First-principles data

optB88-vdW run on ordered Hg0.6Zn0.4Te(100) slab (C2), 20.0 Å thick film finished: surface energy γ = 0.47 J m⁻²
DFT-r2SCAN run on In3MoZr4 (P4/mmm), neutral Zr-on-Mo antisite (ZrMo), 32 atoms per supercell, pure elements as reference finished: ΔEf = 0.69 eV
DFT-PBEsol run on Sn3Co2RuSc3(10-10) slab (P-62m), 19.2 Å thick film finished: net magnetic moment μ = 0.01 Bohr magnetons per atom
HSE12 run on AlGa2Ti4Ge5 (C2), Hf dopant on a Ti site (HfTi) (12-fold site), site fraction 1/16 finished: density of states within about 0.4 eV of the Fermi energy = 0.321 states/eV per atom
DFT-PBEsol run on Ba5Cr5O14 (P-3m1), S substituting for O (2-fold site), 1 in 14 (remark: not the ground state; doubtful: the cell isn't fully relaxed) finished: substitution energy E_sub = 2.44 eV
DFT-HSE06 run on GaMg3, film with its surfaces parallel to the (111) planes, ca. 12 Å thick, outermost gallium exchanged for indium (remark: doubtful) finished: density of states within about 0.2 eV of the Fermi energy = 0.299 states/eV per atom
DFT-HSE06 run on ZrSnO4 (C2/c), (001) surface, 7.6 Å film finished: E_vac − E_VBM = 7.42 eV
DFT-PBEsol run on Sc2AsTe(11-20) slab (P6_3/mmc), 9.8 Å thick film finished: surface energy γ = 1.16 J m⁻²
PET-OMat-S (machine-learned potential) run on MoRu4Co (P-6m2) finished: K0 = 255 GPa
DFT-HSE06 run on GaBaGeH (P3m1) finished: computed energy band gap = 0.83 eV
DFT-HSE06 run on C14 Laves phase EuMg2(10-10) slab, 10.8 Å thick film finished: work function φ = 2.96 eV
DFT-HSE06 run on Ti2CaO4 (Cmcm), Sn dopant on a Ti site (SnTi), site fraction 1/12 finished: density of states within about 0.4 eV of the Fermi energy = 0.063 states/eV per atom
r2SCAN-L run on Al2Ag3Au3 (P-62m), Cu dopant on an Au site (CuAu), site fraction 1/9 finished: density of states within about 0.4 eV of the Fermi energy = 0.215 states/eV per atom
M06-2X run on Cd6S5Se (P-4m2), Zn dopant on a Cd site (ZnCd) (site 1 of 3), site fraction 1/12 finished: computed largest energy gap near the Fermi level = 4.237 eV, computed HOMO-LUMO gap = 4.237 eV
PET-OMat-S (machine-learned potential) run on NbLaNaKO5 (P4/nmm), Ru dopant on a Nb site (RuNb), site fraction 1/4 finished: substitution energy E_sub = 6.74 eV
DFT-PBEsol run on Al12Ti(001) slab (Im-3), 3.8 Å thick film finished: surface energy γ = 1.25 J m⁻²